DFT results

- GaIn<sub>5</sub>Se<sub>5</sub>Te in #8: TASK electron effective mass m* 0.19 m_0
- Cu<sub>3</sub>Si in #194, (0001) surface, 4.1 Å thick layer: DFT (LDA) workfunction 5.02 eV
- Al<sub>3</sub>Pd<sub>4</sub>Zr in #166, (10-10) surface, 5.0 Å thick layer: DFT-r2SCAN density of states within about 0.2 eV of the Fermi energy 0.402 states/eV per atom
- AuCdTi<sub>2</sub> in #11: PET-OMat-S (machine-learned potential) formation energy -0.23 eV/atom